Simulation summary

1. pristine GaN (101̄0) facet, F atom (in F5W; bonded to W; F-W 1.83 Å; one of 3 alike) of the adsorbed product of the step WF6 → WF5* + F*, θ = 1.01 nm⁻²: r2SCAN on r2SCAN+rVV10 geometries (remark: the product may have lower forms; less sure, as electrons probably drifted into a level that the hole pulls down) Bader charge of F (with the core hole, counting its charge) 0.05 e, adsorbate's gain of Bader electrons with the core hole (which overstates the charge transfer) 0.37
2. TiSi₂(001) (Strukturbericht C54, clean surface), F atom (bonded to C; one of 7 alike) of intact adsorbed octafluorocyclobutane, θ = 0.64 nm⁻²: r2SCAN on r2SCAN+rVV10 geometries (remark: the thin slab distorts; the surface is metastable, as it has a lower form; at best metastable, as a reacted form is lower) Bader charge of F (ground state) -0.65 e, range of the initial-state F 1s shifts over the like atoms (highest less lowest) 0.29 eV